We ran HSE on metaboric acid (Pmn21) and found that its calculated band gap is 7.2 eV.